triclinic Rh4Co6NiRu (P-1, #2) / hybrid DFT (HSE06) (remark: doubtful) / formation energy per atom: -0.15 eV per atom